Computed values

Formula, Symmetry, Case, Method, Result
FeBiI, Pmn21, -, PET-OMat-S (machine-learned potential), lowest zone-center optical phonon frequency (negative if imaginary) 66.03 1/cm
ordered Mo0.75W0.25Si2, Immm, "(010) facet, 7.9-Å-thick slab", GGA-PBE, γ_surf 2.29 J/m^2